Simulation summary

Cl4 H4 Lu1 N1 (C2/c); HSE; computed band gap 6.30 eV
K2PtPu3O12 (P1); r²SCAN; computed band gap 0.84 eV
Cu2 F9 K3 Mg1 (Pmmm); r2SCAN+U; computed band gap 1.77 eV
Rb2ZrAt6 (Fm-3m); HSE; computed band gap 2.09 eV